SmTlTe2 (R-3m) | DFT-PBEsol | lattice constant a: 4.483 Å | lattice constant c: 23.47 Å | density: 7.438 g/cm³ | mean distance to the nearest neighbour: 3.189 Å | shortest distance between two atoms: 3.129 Å; vs expt.: a = 4.52, c = 24.24 Å (α-NaFeO2 type), density = 7.08 g/cm³ (α-NaFeO2 type, X-ray density)